Relaxed structures from a DFT study of these cases:
- the etch step (*Si)2(*SiH)SiH + H(g) → (*Si)(*SiH)SiH2 + *Si• (H• breaking the Si-Si back bond; biaxially strained by +2%) on Si(100)-(2×1), with one H on each dimer atom
- the etch step H(g) → H (on the site's neighbour Si), with the surface's Si-Si parted (the first reaction of H• near the Si-Si back bond of (*Si)2(*SiH)SiH; biaxially strained by +2%) on Si(100)-(2×1), with one H on each dimer atom

They can include metastable forms, forms that only their symmetry keeps from distorting, and reference structures, such as a clean host or a free molecule. Many lattices were held, and may come from another functional. Learned potentials proposed many of the starting structures, and made any amorphous part.

A slab (25 H and 56 Si atoms, net moment 1 μB), relaxed in r2SCAN+rVV10 with the first 32 atoms held:
81
Lattice="11.089 0 0 0 11.089 0 0 0 22.5" pbc="T T F"
H 0.822 0.822 6.005
H 6.364 0.82 6
H 1.95 1.95 6.005
H 7.497 1.953 6
H 3.594 3.594 6.005
H 9.136 3.592 6
H 4.723 4.723 6.005
H 10.269 4.725 6
H 0.82 6.364 6
H 6.366 6.366 6.005
H 1.953 7.497 6
H 7.495 7.495 6.005
H 3.592 9.136 6
H 9.139 9.139 6.005
H 4.725 10.269 6
H 10.267 10.267 6.005
Si 0 0 6.928
Si 5.545 0 6.928
Si 2.772 2.772 6.928
Si 8.317 2.772 6.928
Si 0 5.545 6.928
Si 5.545 5.545 6.928
Si 2.772 8.317 6.928
Si 8.317 8.317 6.928
Si 4.158 1.386 8.287
Si 9.703 1.386 8.287
Si 1.386 4.158 8.287
Si 6.931 4.158 8.287
Si 4.158 6.931 8.287
Si 9.703 6.931 8.287
Si 1.386 9.703 8.287
Si 6.931 9.703 8.287
Si 8.292 0.024 9.619
Si 5.561 2.754 9.623
Si 11.077 2.793 9.616
Si 8.328 5.525 9.602
Si 2.752 5.567 9.62
Si 0.03 8.288 9.618
Si 5.52 8.341 9.624
Si 2.799 11.063 9.628
Si 1.404 1.4 10.879
Si 4.165 4.175 10.881
Si 6.937 6.934 10.861
Si 9.713 9.704 10.854
Si 6.922 1.387 11.042
Si 9.692 4.155 11.003
Si 1.393 6.924 11.048
Si 4.159 9.699 11.062
Si 8.32 8.331 12.142
Si 0.016 11.081 12.144
Si 2.783 2.797 12.182
Si 5.576 5.539 12.161
Si 5.534 0.019 12.444
Si 8.339 2.764 12.4
Si 11.033 5.555 12.378
Si 2.778 8.298 12.455
Si 1.232 3.94 13.531
Si 9.761 1.252 13.611
Si 6.907 4.242 13.62
Si 9.619 7.034 13.624
Si 7.031 9.637 13.627
Si 1.308 9.789 13.642
Si 4.072 1.505 13.685
Si 4.343 6.88 13.654
H 2.296 4.707 14.629
Si 2.226 0.535 14.838
Si 0.449 2.165 14.828
Si 7.816 6.082 14.821
Si 6.143 7.817 14.824
Si 10.564 8.85 14.821
Si 8.844 10.541 14.818
Si 5.178 3.26 14.88
Si 3.809 5.172 15.15
H 2.564 0.181 16.249
H 0.101 2.599 16.214
H 5.63 2.803 16.227
H 8.184 5.718 16.221
H 5.761 8.168 16.224
H 10.919 8.48 16.224
H 8.49 10.921 16.218
H 3.596 5.575 16.569

A slab (25 H and 56 Si atoms, net moment 1 μB), relaxed in r2SCAN+rVV10 with the first 32 atoms held:
81
Lattice="11.089 0 0 0 11.089 0 0 0 22.5" pbc="T T F"
H 0.822 0.822 6.005
H 6.364 0.82 6
H 1.95 1.95 6.005
H 7.497 1.953 6
H 3.594 3.594 6.005
H 9.136 3.592 6
H 4.723 4.723 6.005
H 10.269 4.725 6
H 0.82 6.364 6
H 6.366 6.366 6.005
H 1.953 7.497 6
H 7.495 7.495 6.005
H 3.592 9.136 6
H 9.139 9.139 6.005
H 4.725 10.269 6
H 10.267 10.267 6.005
Si 0 0 6.928
Si 5.545 0 6.928
Si 2.772 2.772 6.928
Si 8.317 2.772 6.928
Si 0 5.545 6.928
Si 5.545 5.545 6.928
Si 2.772 8.317 6.928
Si 8.317 8.317 6.928
Si 4.158 1.386 8.287
Si 9.703 1.386 8.287
Si 1.386 4.158 8.287
Si 6.931 4.158 8.287
Si 4.158 6.931 8.287
Si 9.703 6.931 8.287
Si 1.386 9.703 8.287
Si 6.931 9.703 8.287
Si 8.291 0.027 9.615
Si 5.563 2.749 9.624
Si 11.063 2.801 9.618
Si 8.345 5.52 9.621
Si 2.743 5.57 9.618
Si 0.024 8.288 9.621
Si 5.518 8.342 9.614
Si 2.796 11.07 9.624
Si 1.37 1.392 10.873
Si 4.152 4.175 10.873
Si 6.929 6.934 10.854
Si 9.699 9.704 10.854
Si 6.929 1.385 11.046
Si 4.159 9.704 11.046
Si 9.71 4.156 11.052
Si 1.388 6.923 11.051
Si 2.846 2.698 12.123
Si 5.553 5.552 12.15
Si 8.299 8.334 12.138
Si 11.082 11.08 12.149
Si 8.32 2.769 12.427
Si 11.078 5.555 12.439
Si 2.775 8.313 12.427
Si 5.555 11.078 12.431
Si 9.788 1.291 13.63
Si 4.093 1.452 13.648
Si 6.85 4.246 13.629
Si 4.254 6.845 13.63
Si 9.596 7.037 13.6
Si 7.018 9.615 13.641
Si 1.298 9.783 13.629
Si 1.122 4.422 14.241
Si 2.246 0.525 14.807
Si 5.019 3.299 14.808
Si 7.792 6.08 14.813
Si 6.079 7.784 14.825
Si 10.553 8.841 14.813
Si 8.85 10.554 14.825
Si 0.516 2.196 14.862
Si 3.348 5.028 14.863
H 0.408 5.137 15.368
H 2.59 0.168 16.216
H 5.375 2.955 16.217
H 8.165 5.723 16.214
H 5.718 8.134 16.23
H 10.911 8.468 16.213
H 8.499 10.916 16.23
H 0.116 2.327 16.298
H 3.215 5.429 16.298

A slab (25 H and 56 Si atoms, net moment 1 μB), relaxed in r2SCAN+rVV10 with the first 32 atoms held:
81
Lattice="11.089 0 0 0 11.089 0 0 0 25" pbc="T T F"
H 0.822 0.822 6.005
H 6.364 0.82 6
H 1.95 1.95 6.005
H 7.497 1.953 6
H 3.594 3.594 6.005
H 9.136 3.592 6
H 4.723 4.723 6.005
H 10.269 4.725 6
H 0.82 6.364 6
H 6.366 6.366 6.005
H 1.953 7.497 6
H 7.495 7.495 6.005
H 3.592 9.136 6
H 9.139 9.139 6.005
H 4.725 10.269 6
H 10.267 10.267 6.005
Si 0 0 6.928
Si 5.545 0 6.928
Si 2.772 2.772 6.928
Si 8.317 2.772 6.928
Si 0 5.545 6.928
Si 5.545 5.545 6.928
Si 2.772 8.317 6.928
Si 8.317 8.317 6.928
Si 4.158 1.386 8.287
Si 9.703 1.386 8.287
Si 1.386 4.158 8.287
Si 6.931 4.158 8.287
Si 4.158 6.931 8.287
Si 9.703 6.931 8.287
Si 1.386 9.703 8.287
Si 6.931 9.703 8.287
Si 8.292 0.025 9.619
Si 5.562 2.754 9.623
Si 11.075 2.794 9.615
Si 8.328 5.526 9.602
Si 2.752 5.567 9.619
Si 0.029 8.289 9.618
Si 5.52 8.341 9.624
Si 2.798 11.063 9.626
Si 1.401 1.397 10.875
Si 4.164 4.175 10.88
Si 6.937 6.935 10.861
Si 9.711 9.704 10.854
Si 6.922 1.388 11.042
Si 9.692 4.156 11.003
Si 1.393 6.925 11.047
Si 4.159 9.701 11.059
Si 8.318 8.331 12.141
Si 0.014 11.08 12.141
Si 2.781 2.792 12.174
Si 5.575 5.539 12.159
Si 5.534 0.018 12.441
Si 8.339 2.764 12.401
Si 11.033 5.556 12.378
Si 2.777 8.301 12.45
Si 1.227 3.931 13.522
Si 9.761 1.251 13.609
Si 6.904 4.243 13.62
Si 4.342 6.886 13.647
Si 9.617 7.033 13.623
Si 7.03 9.638 13.625
Si 1.306 9.788 13.638
Si 4.068 1.501 13.678
H 2.292 4.707 14.586
Si 2.226 0.531 14.833
Si 0.449 2.161 14.827
Si 7.813 6.083 14.819
Si 6.14 7.819 14.821
Si 10.563 8.849 14.818
Si 8.843 10.541 14.815
Si 5.168 3.261 14.871
Si 3.802 5.173 15.127
H 2.565 0.176 16.244
H 0.101 2.599 16.211
H 5.607 2.809 16.224
H 8.18 5.719 16.22
H 5.754 8.169 16.22
H 10.921 8.479 16.22
H 8.489 10.922 16.215
H 3.511 5.555 16.537

A slab (25 H and 56 Si atoms, net moment 1 μB), relaxed in r2SCAN+rVV10 with the first 32 atoms held:
81
Lattice="11.089 0 0 0 11.089 0 0 0 25" pbc="T T F"
H 0.822 0.822 6.006
H 6.364 0.82 6
H 1.95 1.95 6.006
H 7.497 1.953 6
H 3.594 3.594 6.006
H 9.136 3.592 6
H 4.723 4.723 6.006
H 10.269 4.725 6
H 0.82 6.364 6
H 6.366 6.366 6.006
H 1.953 7.497 6
H 7.495 7.495 6.006
H 3.592 9.136 6
H 9.139 9.139 6.006
H 4.725 10.269 6
H 10.267 10.267 6.006
Si 0 0 6.928
Si 5.544 0 6.928
Si 2.772 2.772 6.928
Si 8.317 2.772 6.928
Si 0 5.544 6.928
Si 5.544 5.544 6.928
Si 2.772 8.317 6.928
Si 8.317 8.317 6.928
Si 4.158 1.386 8.287
Si 9.703 1.386 8.287
Si 1.386 4.158 8.287
Si 6.931 4.158 8.287
Si 4.158 6.931 8.287
Si 9.703 6.931 8.287
Si 1.386 9.703 8.287
Si 6.931 9.703 8.287
Si 8.291 0.024 9.619
Si 5.563 2.751 9.619
Si 11.066 2.797 9.627
Si 8.35 5.517 9.628
Si 2.747 5.566 9.62
Si 0.024 8.287 9.617
Si 5.524 8.332 9.618
Si 2.789 11.082 9.61
Si 1.387 1.393 10.877
Si 4.144 4.149 10.868
Si 6.924 6.914 10.873
Si 9.697 9.692 10.856
Si 6.927 1.392 11.043
Si 1.387 6.927 11.048
Si 4.16 9.719 11.009
Si 9.719 4.161 11.07
Si 11.074 11.085 12.139
Si 2.781 2.768 12.182
Si 5.517 5.527 12.165
Si 8.318 8.303 12.153
Si 8.301 2.782 12.436
Si 2.759 8.362 12.384
Si 5.549 11.072 12.411
Si 0.03 5.544 12.476
Si 4.319 7.002 13.521
Si 9.764 1.284 13.617
Si 4.078 1.425 13.632
Si 7.036 9.627 13.627
Si 1.281 9.788 13.623
Si 1.489 4.033 13.702
Si 6.812 4.244 13.66
Si 9.61 7.009 13.651
Si 2.224 0.51 14.819
Si 0.488 2.195 14.805
Si 7.764 6.083 14.835
Si 6.089 7.823 14.819
Si 10.55 8.846 14.826
Si 8.849 10.56 14.821
Si 5.091 3.156 14.89
Si 3.123 4.41 15.409
H 3.327 5.788 15.931
H 2.578 0.146 16.223
H 0.127 2.546 16.21
H 5.62 2.636 16.188
H 8.112 5.733 16.245
H 5.689 8.179 16.212
H 10.92 8.5 16.231
H 8.484 10.924 16.222
H 2.585 3.626 16.568
